Simulation summary

Task: estimate the PET-OMat-S (machine-learned potential) result for NaCeOsH₆ [F4̄3m] (at 8 GPa).
Answer: V/N 10 Å3/atom